Calculated properties

r2SCAN meta-GGA run on Ni5Ir [P-62m], +0.75% biaxial strain in the (0001) plane finished: magnetic moment = 0.78 μ_B/atom
HSE06 hybrid DFT run on CmPt2 [Fd-3m], +0.5% uniaxial strain along [111] finished: magnetic moment = 2.37 μ_B/atom
DFT (PBEsol) run on V5TaSiC3 [P3m1] finished: magnetic moment = 0.08 μ_B/atom
GAM run on Sn2VS4Se2 [Cm], spins ferromagnetic finished: magnetic moment = 0.11 μ_B/atom